formula & symmetry & system & functional & remark & result \\
\hline
monoclinic P21/c HfO$_{2}$ co-doped with Al (6.25%) and Ta (6.25%) on the cation sublattice & - & clamped to the polar phase's (001) plane at +2% biaxial strain, in its own lowest orientation, one quasi-random Hf28Al2Ta2O64 cell & r2SCAN+rVV10 & - & mean in-plane stress (positive if tensile) 0.7 GPa \\
amorphous oxide of In and Ga in the atomic ratio 2:1 & - & O atom (bonded to 3 Ga; 2.63 Å from the defect) at interstitial H (charge -1; as H on metal; nearest metals Ga at 1.5 Å, In at 2.5 Å, Ga at 2.6 Å, Ga at 3.1 Å and In at 3.4 Å) & HSE06 on r2SCAN geometries & such values missed their lab check; a learned potential made the glass; usually not the lowest form at this charge; includes a lasting rearrangement of the glass & quadrupole coupling C_Q of ¹⁷O 5.71 MHz \\
Sn(CH$_{3}$)$_{4}$ + PH$_{3}$ → Sn(CH$_{3}$)$_{3}$(PH$_{2}$) + CH$_{4}$ (gas-phase protonolysis) & - & - & ωB97M-V//ωB97X-D3(BJ) & this method missed its lab check on activation energies & activation enthalpy at 298 K (from separated reactants, singlet path) 232.0 kJ/mol \\
the product complex of the gas-phase protolysis ScCp2Cl + HBr → ScCp2Br + HCl & - & singlet & PW6B95-D3(BJ)//ωB97X-D3(BJ) & not checked against measurements & enthalpy at 298 K relative to the separated reactants -49.4 kJ/mol \\
zinc-blende GaP & F-43m & interstitial H, charge +1, C3v symmetry, local vibrational mode: the 2nd highest of 4, 2-fold degenerate & DFT-r2SCAN & - & share of the mode's kinetic energy (on a nearby Ga) 0.02 \\
rock salt magnesia & - & nitrogen substituting for oxygen adjacent to boron substituting for magnesium, charge +1, spin 1/2, about Cs symmetry, nucleus: N with 1 B at 1.44 Å and 5 Mg at 2.23 to 2.50 Å, part of the defect and with the most spin & PBEsol on HSE06 geometries & this charge is never the stable one & isotropic ¹⁴N hyperfine coupling a 13.3 MHz; axial ¹⁴N hyperfine coupling b (A∥ = a + 2b) 28.1 MHz; quadrupole coupling eQVzz/h of ¹⁴N 3.82 MHz; net spin on the atom (in its Voronoi cell) 0.587 electrons \\
amorphous In-Zn oxide (In:Zn = 1:3) & - & Zn atom (bonded to 4 O at 1.94 to 2.05 Å), defect-free, quenched sample 7 & r2SCAN with semicore states & such values missed their lab check; a learned potential made the glass; the sign means little, as η is near 1 & quadrupole coupling C_Q of ⁶⁷Zn -16.6 MHz \\
amorphous multicomponent oxide with In, Ga and Zn cations in a mole ratio of 1:1:4 & - & O atom (neighbours Ga at 1.88 Å (which has 4 O), Zn at 2.00 Å (4 O), In at 2.21 Å (6 O), Zn at 2.35 Å (4 O)), defect-free, quenched sample 6, 1 eV broadening, energy scale calibrated to ZnO's measured peak & LAK with a full core hole on r2SCAN geometries & such values missed their lab check; a learned potential made the glass & onset of the O K-edge absorption (where the cross-section reaches 0.25 Mb) 532.09 eV; centroid of the O K-edge absorption (over 528 to 548 eV) 538.46 eV; peak energy of the O K-edge absorption (1st of 3 peaks) 533.8 eV; peak energy of the O K-edge absorption (2nd of 3 peaks) 538.2 eV; peak energy of the O K-edge absorption (3rd of 3 peaks) 544.5 eV \\
amorphous oxide of In and Ga in the atomic ratio 1:2 & - & O atom (bonded to 3 Ga; 2.28 Å from the defect) at interstitial H (charge -1; as H on metal; nearest metals In at 1.8 Å, In at 1.9 Å, Ga at 2.6 Å, Ga at 3.0 Å and Ga at 3.1 Å) & HSE06 on r2SCAN geometries & such values missed their lab check; a learned potential made the glass; usually not the lowest form at this charge; includes a lasting rearrangement of the glass & quadrupole coupling C_Q of ¹⁷O 6.88 MHz \\
oxidation of Si(OH)$_{3}$-H at its Si-H bond by NH$_{3}$-containing aqueous H$_{2}$O$_{2}$ & - & 3 further explicit waters, etchant at 1 mol/L, its parts already together, multistep oxidation & ωB97M-V/C-PCM//B3LYP-D4 & this method missed its lab check; probably too high, as this functional overestimates saddles with a long O-O bond & Gibbs energy barrier at 25 °C (largest rise from the reactants or any minimum reached first) 86.6 kJ/mol; log10 of the Eyring rate per bond in s⁻¹ (25 °C, 1 mol/L of preassociated etchant) -2.4 \\
reaction Ir(C2H4)2(acac)(g) + 7/2 O2(g) → Ir(s) + 9 CO(g) + 15/2 H2(g) & - & acac: acetylacetonate & RPBE//rev-vdW-DF2 & this method missed its lab check, putting depositions too far uphill & electronic reaction energy -3.73 eV; reaction free energy with each gas at 1 bar (200 °C) -13.64 eV; reaction free energy with each gas at 1 bar (300 °C) -15.32 eV; reaction free energy with each gas at 1 bar (400 °C) -17.00 eV \\
monoclinic HfO2 & P21/c & La on Hf's site next to Si on Hf's site, in its lowest form at each charge & DFT-r2SCAN & not checked against measurements & relaxation volume (charge -1, Fermi level at the valence band top) 13.8 Å³; relaxation volume (charge -1, Fermi level at the conduction band bottom) 13.0 Å³; slope of the formation energy with tensile biaxial strain in the (001) plane (charge -1, Fermi level at the valence band top) -169 meV/%; slope of the formation energy with tensile strain under uniaxial stress along [100] (charge -1, Fermi level at the valence band top) -171 meV/% \\
interface-adjacent O vacancy for o-Hf$_{0.5}$Zr$_{0.5}$O$_{2}$(100) on a-Al$_{2}$O$_{3}$ & - & 2.1 Å into the orthorhombic Hf0.5Zr0.5O2 from interface 1, total charge 0, reaction: among the atoms of the O vacancy + H2, a step that breaks Zr-H, Hf-H and Al-O and forms Zr-H, Hf-O and O-H & DFT-r2SCAN & one path at one site in one model; not checked against measurements & energy of the initial state relative to the neutral site alone and H2 in the gas -0.88 eV \\
bare Cu(100) slab & - & Si atom (in Cl5Si2; bonded to 2 Cl and Si, and to 2 Cu of the surface) of reacted Si2Cl6 (split into Cl5Si2 (on Cu) and Cl (on Cu)), coverage 0.99 per nm² & r2SCAN on r2SCAN+rVV10 geometries & other products may be lower & Bader charge of Si (ground state) 1.45 e; Bader charge of Si (with the core hole, counting its charge) 0.48 e; adsorbate's gain of Bader electrons with the core hole (which overstates the charge transfer) 1.01 \\
the aqueous cleavage of the Sc-O bond of Sc(OH)2(H2O)-OSi(OH)3 (a cluster model of a silicate of Sc) by HCl & - & 3 further explicit waters, etchant at 1 mol/L, its parts already together, a path on which the metal first binds the new group & ωB97M-V/SMD//B3LYP-D4 & this method missed its lab check; includes the metal's uptake of water; the metal may hold too few waters; forms with a further bridge, which can be much lower, were left out & electronic energy of the product complex relative to the separated reactants -149.4 kJ/mol \\
amorphous oxide of Ga and Zn in the atomic ratio 1:1 & - & Zn atom (bonded to 4 O; 3.03 Å from the defect) at interstitial H (charge -1; as a hydroxyl; nearest metals Zn at 2.4 Å, Zn at 2.5 Å, Ga at 2.6 Å, Ga at 2.8 Å and Zn at 3.0 Å) & HSE06 on r2SCAN geometries & such values missed their lab check; a learned potential made the glass; metals trap two of the electrons; includes a lasting rearrangement of the glass & quadrupole coupling C_Q of ⁶⁷Zn 28.5 MHz \\
dititanium nitride & P4$_{2}$/mnm & vacancy-assisted antimony migration, on Ti's site, paired with a vacancy of Ti, rich limits set by the pure elements or spontaneous vacancies, ignoring other compounds & RPBE on r2SCAN geometries & the same calculation in r2SCAN missed its lab check; may not be converged with the cell's size; diffusion in real samples may be far faster & activation energy of diffusion with equilibrium vacancies (Ti-rich) 3.85 eV; activation energy of diffusion with equilibrium vacancies (N-rich) 2.08 eV \\
monoclinic ZrO2 & P21/c & Sc on Zr's site next to Ti on Zr's site, charge 0, spin 1/2, about C1 symmetry, nucleus: O with 3 Zr at 2.04 to 2.18 Å, 2.9 Å from the atom with the most spin & DFT-HSE06 & a lower, rearranged state exists & isotropic ¹⁷O hyperfine coupling a -4.25 MHz; axial ¹⁷O hyperfine coupling b (A∥ = a + 2b) -4.97 MHz; quadrupole coupling eQVzz/h of ¹⁷O -0.95 MHz; field-gradient asymmetry η 0.56; net spin on the atom (in its Voronoi cell) 0.027 electrons; net s spin on the atom (in its PAW sphere) 0.001 electrons \\
interfacial H in the Ir(111)/N-TaN(0001) coincidence interface (N-terminated TaN, WC structure type) & - & substituting on the most open Ir site, one solute atom per 1.02 nm², matched at 16:13 surface cells, rotated by 13.9°, TaN strained by 2.7% and 2.7% & DFT-r2SCAN & not checked against measurements; an idealized interface, with no sites tried inside the TaN; the solute relaxes over 1 Å off that site & segregation energy from an interstitial site in bulk Ir (negative if bound) -1.48 eV \\
zinc blende Si$_{0.5}$Ge$_{0.5}$ & - & vanadium interstitial defect, an ordered alloy, charge +2, spin 3/2, about Td symmetry, nucleus: Si with 4 Ge at 2.39 to 2.47 Å and 1 V at 2.51 Å, 2.51 Å from the atom with the most spin, mean of 4 alike & DFT-HSE06 & - & net spin on the atom (in its Voronoi cell) 0.012 electrons; net s spin on the atom (in its PAW sphere) -0.006 electrons; net p spin on the atom (in its PAW sphere) -0.018 electrons; net d spin on the atom (in its PAW sphere) 0.010 electrons \\
4H-carborundum & P6$_{3}$mc & vanadium substituting for silicon, 4H polytype, charge -1, spin 1, on the quasi-cubic site of Si, about C3v symmetry, nucleus: V with 4 C at 2.02 to 2.06 Å, part of the defect and with the most spin & r2SCAN on HSE06 geometries & not checked against measurements & quadrupole coupling eQVzz/h of ⁵¹V -0.89 MHz \\
F-doped silicon oxide (SiOF) with 7 at.% F (amorphous Si$_{36}$F$_{8}$O$_{68}$ model) & - & reaction Si-F + H2S → Si-SH + HF of one molecule with one Si-F bond, at one 1.58 Å bond picked as typical, with the attacked Si bonded to F at 1.58, O at 1.60, O at 1.62 and O at 1.62 Å, and the leaving F to 1 Si, at the transition state & r2SCAN+rVV10 & the glass is a bond-switching model & imaginary wavenumber with the rest of the glass held still 694 cm-1; distance from the attacked Si to the leaving F 1.93 Å; distance from the attacked Si to the molecule's S 2.26 Å; distance from the molecule's S to the transferred H 1.53 Å; distance from the leaving F to the transferred H 1.28 Å \\
interstitial H in amorphous In-Sn oxide (In:Sn = 5:1) & - & 155-atom sample no. 3, Fermi level at the conduction band minimum, against ½H2 & HSE06 (relaxed in HSE06) & a learned potential made the glass; the activation energy is too high, to judge by measurements on In-Ga-Zn oxides & lowest formation energy plus long-range migration barrier (charge +1) -0.29 eV \\
amorphous InGaZnO$_{4}$ quenched at 3 K/ps & - & O atom (bonded to 1 In, 1 Ga and 2 Zn at 1.85 to 2.23 Å), defect-free, quenched sample 6 & r2SCAN with semicore states & such values missed their lab check; a learned potential made the glass & quadrupole coupling C_Q of ¹⁷O -2.27 MHz \\
HfB2 & P6/mmm & V migration by the interstitial mechanism & DFT-r2SCAN & - & Bader charge of V (at the transition state) 0.40 e; magnetic moment of V (at the transition state) 0 μB; relaxation volume (at the transition state) 20.7 Å³; shortest V-B distance (at the transition state) 1.91 Å; shortest V-Hf distance (at the transition state) 1.94 Å \\
tetragonal stannous oxide & - & oxygen vacancy adjacent to sodium substituting for tin, charge +1, atom: Na with 3 O at 2.27 to 2.31 Å, part of the defect & r2SCAN ΔSCF & such values missed their lab check, which had only other elements & core-level Na 1s binding-energy shift (relative to Na on Sn's site at charge -1) 0.76 eV; initial-state part of the Na 1s shift (relative to Na on Sn's site at charge -1) 0.87 eV; final-state (screening) part of the Na 1s shift (relative to Na on Sn's site at charge -1) -0.11 eV \\
diamond cubic elemental silicon & - & iron interstitial defect adjacent to a boron substitutional, net spin 4 μB at charge +1 and 3 μB at charge 0 & HISS + one-dimensional multiphonon theory with HSE06 coupling & from an extrapolated curve; such values missed their lab check badly, and real capture can be far faster & direct multiphonon capture cross-section at 300 K (hole capture at charge 0) 1.5e-15 cm² \\
amorphous In-Zn oxide (In:Zn = 1:5) & - & hydroxyl's O at interstitial H (charge -1; with two electrons trapped on metals) & LAK on r2SCAN geometries & such values missed their lab check; a learned potential made the glass; most sites may ionize in a larger cell; some sites include a lasting rearrangement of the glass; most sites are probably less stable than at charge +1 & size of the quadrupole coupling C_Q of ¹⁷O (mean over the 11 sites where it's bonded to 3 Zn) 5.36 MHz \\
a Si vacancy near the interface of SiO2 on relaxed Si0.5Ge0.5(001) & - & 3.3 Å into the Si0.5Ge0.5 from interface 2, at a site bonded to 2 Ge + 2 Si & HISS & one site in one model; a nearby site is lower; a lower state of another sort isn't counted; includes a wider rearrangement of the stack; the same calculation in HSE06 missed its lab check & effective correlation energy U (charge 0) 0.64 eV; effective correlation energy U (charge -1) 0.55 eV \\
the aqueous cleavage of the Si-N bond of Si(OH)3-N(CH3)SiH3 (a cluster model of SiCN) by F⁻ & - & 3 further explicit waters, etchant at 1 mol/L, associative path & ωB97M-V/SMD//B3LYP-D4 & this method missed its lab check & Gibbs energy of the third intermediate relative to the separated reactants (adduct, 25 °C) 35.7 kJ/mol; Gibbs energy of the fourth transition state relative to the separated reactants (Si-N breaks, 25 °C) 38.4 kJ/mol; Gibbs energy of the product complex relative to the separated reactants (25 °C) -6.8 kJ/mol \\
reactant complex of the gas-phase protolysis Al(CH3CH(CH3)O)(CH3)2 + CH3CH2OH → Al(CH3CH2O)(CH3)2 + CH3CH(CH3)OH & - & singlet & r2SCAN-D4//ωB97X-D3(BJ) & not checked against measurements & enthalpy at 298 K relative to the separated reactants -88.8 kJ/mol \\
cleavage of the Si–Ge bond by aqueous OH⁻ in the SiH$_{2}$(GeH$_{3}$)-GeH$_{3}$ cluster model of SiGe & - & 4 further explicit waters, etchant at 1 mol/L, associative path & r2SCAN-D4/SMD//B3LYP-D4 & this method missed its lab check & Gibbs energy of the reactant complex relative to the separated reactants (25 °C) 29.4 kJ/mol; Gibbs energy of the first transition state relative to the separated reactants (Si-O forms, 25 °C) 52.9 kJ/mol; Gibbs energy of the first intermediate relative to the separated reactants (adduct, 25 °C) 29.7 kJ/mol; Gibbs energy of the second intermediate relative to the separated reactants (with the bond broken and a new group on the center, 25 °C) 18.3 kJ/mol; Gibbs energy of the third transition state relative to the separated reactants (H transfer, 25 °C) 17.0 kJ/mol; Gibbs energy of the product complex relative to the separated reactants (25 °C) -55.7 kJ/mol \\